{"compound": "stillwellite-type barium borophosphate", "method": "r²SCAN", "ΔHf [eV atom⁻¹]": -2.9}